First-principles data

1. triclinic Zr7As4 [P-1], neutral Va_Zr (site 3 of 8), 44-atom cell, Zr-rich: r2SCAN+SOC (remark: doubtful: it includes the strain energy of another functional's geometry) E_form 2.41 eV
2. trigonal Hf5TiC2N4 [P-3m1], neutral Va_Hf (site 3 of 3), 36-atom cell, from the pure elements: GGA-PBEsol E_form 2.52 eV